First-principles data

NbWS4 (space group P2/m) / rev-vdW-DF2 / mean atomic volume 18.6 Å3/atom
Al<sub>2</sub>Ni<sub>5</sub>CoNb<sub>4</sub> (space group Amm2) / MACE-MPA-0 (machine-learned potential) / mean atomic volume 13.5 Å3/atom
BiSnRb (space group Cmc2<sub>1</sub>) / DFT (r2SCAN) / mean atomic volume 41.2 Å3/atom
Ag<sub>3</sub>Br<sub>5</sub> (space group C2/m) / DFT-PBEsol / mean atomic volume 26.7 Å3/atom
WMoGe4 (space group Cmmm) / r²SCAN+SOC / mean atomic volume 15.1 Å3/atom
Sn2S2SeTe (space group Pm) / rev-vdW-DF2 / mean atomic volume 26.1 Å3/atom
LaCaAsSe (space group R3m) / hybrid DFT (HSE06) / mean atomic volume 28.3 Å3/atom
RuSn<sub>2</sub>HfBa<sub>4</sub>O<sub>12</sub> (space group R-3m) / MACE-MPA-0 (machine-learned potential) / mean atomic volume 15.3 Å3/atom
In<sub>4</sub>Zr<sub>3</sub> (space group P4/mbm) / PET-MAD-S 1.6 (machine-learned potential) / mean atomic volume 23.6 Å3/atom
Ti5CuNi2 (space group I4/mmm) / DFT-PBEsol / mean atomic volume 13.9 Å3/atom
Al<sub>3</sub>Co<sub>2</sub>Ru (space group P4/mmm) / DFT (r2SCAN) / mean atomic volume 12.0 Å3/atom
GaInNa<sub>2</sub>Se<sub>4</sub> (space group I-4) / hybrid DFT (HSE06) / mean atomic volume 28.8 Å3/atom
AlLaGe<sub>2</sub> (space group P-3m1) / HSEsol / mean atomic volume 22.4 Å3/atom
Ni<sub>5</sub>Pt<sub>4</sub>Mn<sub>4</sub> (space group I4/m) / DFT (r2SCAN) (remark: not the ground state) / mean atomic volume 13.2 Å3/atom
Fr2HgF2Cl2 (space group I4/mmm) / DFT-PBEsol / mean atomic volume 28.2 Å3/atom
Nb<sub>4</sub>BSi (space group P4/mcc) / MACE-MPA-0 (machine-learned potential) / mean atomic volume 15.3 Å3/atom
GaAlCu<sub>2</sub>Se<sub>2</sub>Te<sub>2</sub> (space group C2) / DFT (r2SCAN) / mean atomic volume 24.5 Å3/atom
CdK<sub>4</sub>P<sub>2</sub> (space group R-3m) / PET-OMat-S (machine-learned potential) / mean atomic volume 36.8 Å3/atom
Fe2Pd4Ni5 (space group C2/m) / EAM (force field) / mean atomic volume 12.6 Å3/atom
GaInZn<sub>2</sub>MgO<sub>6</sub> (space group Pm) / DFT (LDA) / mean atomic volume 11.6 Å3/atom
Ag<sub>5</sub>ZrMg<sub>4</sub> (space group P4/mmm) / SevenNet-l3i5 (machine-learned potential) / mean atomic volume 18.8 Å3/atom
Cu<sub>2</sub>Ag<sub>7</sub> (space group P-3m1) / DFT (r2SCAN) / mean atomic volume 16.1 Å3/atom
CoNb<sub>2</sub>TiHf<sub>3</sub>Sb<sub>2</sub> (space group Amm2) / DFT-PBEsol / mean atomic volume 18.7 Å3/atom
Bi<sub>4</sub>Cd<sub>3</sub>MgNa<sub>2</sub>Rb<sub>2</sub> (space group Fmm2) / DFT (r2SCAN) / mean atomic volume 34.2 Å3/atom